Calculated properties

## PdAu, (100) film, about 9 Å thick ({0001} on the underlying hexagonal axes)
r2SCAN results
WF: 5.30 eV